Calculated properties

1. BeSiF6 in R-3: r2SCAN+rVV10 min. optical phonon freq. (Γ point) 167 cm-1, highest optical phonon frequency for q → 0 including the nonanalytic term 888 cm-1
2. Ca3Pd2PtP3 in P-62m, wavelength: 865, thickness: 10: r2SCAN meta-GGA lowest principal plasma energy 2.42 eV, energy width ΔE of the transparent range above the lowest plasmon resonance 0.00 eV, 865 nm reflectivity 55 %, LSPR quality factor −ε′/ε″ (λ = 865 nm) 1.01, CIELAB lightness 74, a* value 1
3. La2NBr3 in C2/c: r2SCAN meta-GGA mean atomic volume 28 Å³ per atom
4. RaBa2O2Te in Immm: r2SCAN meta-GGA mean atomic volume 30 Å³ per atom
5. Rb2HgSnSe4 in I-42m: r2SCAN meta-GGA mean atomic volume 31 Å³ per atom
6. InC2N3 in Pm: HSE06 hybrid DFT calculated minimum direct band gap 2.82 eV
7. ScAl3O3N2 in P63/mmc, temperature: 300, grain: 20: r2SCAN meta-GGA phonon thermal conductivity κph in the direction where it is highest, from the Boltzmann equation with r2SCAN at 300 K 30.68 W m⁻¹ K⁻¹, direction-averaged phonon thermal conductivity of the isotopically pure crystal at 300 K from the Boltzmann transport equation with r2SCAN 29.00 W m⁻¹ K⁻¹, 4ph scattering rate Γ_4ph normalised by the total rate for heat-carrying modes at 300 K (BTE with r2SCAN force constants) 4 %, Λ50 at 300 K (phonon BTE, r2SCAN) 71.8 nm
8. Zn2SnSiSb4 in I-4: r2SCAN with independent particles and r2SCAN's gap, at long wavelengths Δn(ω→0) in the IPA 0.011, static refractive index in the independent-particle approximation 3.99